First-principles data

NaTlAl2Se4 [I422, #97] | r2SCAN+rVV10 | mass per unit volume 5.08 g/cm3 | formation energy with respect to competing phases 13 meV atom⁻¹ | cohesive energy Ec 3.75 eV/atom
Zr4H5 [P-42m, #111] | r2SCAN meta-GGA | volume per atom 11.9 Å3/atom
LiPaN2 [R-3m, #166] | r2SCAN with spin-orbit coupling | r²SCAN spin-splitting energy ΔE at the VBM 0.000 meV | Rashba spin-orbit coupling strength at the top of the valence band in r2SCAN 0.00 eV Å | r2SCAN spin splitting at the conduction band minimum 0.000 meV | Rashba parameter at the conduction band minimum (r2SCAN) 0.00 eV Å | ΔE_valley (VBM, r2SCAN) 0.000 meV
jalpaite (Ag3CuS2) | r2SCAN meta-GGA | net spin moment 0.00 Bohr magnetons per atom
Na4Si5O12 [Ima2] | r2SCAN, of the electrons alone, at long wavelengths | birefringence 0.009 | optical refractive index 1.509
CaPd5 [P6/mmm, #191] | r2SCAN meta-GGA | net spin moment 0.00 Bohr magnetons per atom
ThBi2Te [Cmcm, #63] | r2SCAN meta-GGA | width of the photon-energy interval showing hyperbolic behaviour 1.06 eV | CIELAB chroma 8 | perceptual lightness L* 76 | a* (redness/greenness) 3 | CIELAB yellow-blue coordinate b* 8 | plasma energy (minimum over polarisation directions) 0.41 eV
Ca3Au6Ga5 [Immm] | GGA-PBEsol | full-QHA αV/3 at room temperature (PBEsol) 21.6 ppm/°C | fraction of the positive thermal expansion canceled by negative-Grüneisen modes at room temperature (PBEsol) 0.0 % | mismatch in average coefficient of linear thermal expansion (CLTE) at room temperature against a reference of 21 × 10⁻⁶/K (PBEsol) 2.3 ppm/°C